According to PBEsol ΔSCF on r2SCAN+rVV10 geometries, an N atom (bonded to 2 C, and to Mo of the surface) of intact adsorbed 1,2,4-triazole on adsorbate-free Mo(110) (coverage 0.89 per nm²) (remark: its lab check passed, but had no case like this) has a N 1s core-level binding energy relative to E<sub>F</sub> (calibrated against one experimental peak) of 398.35 eV.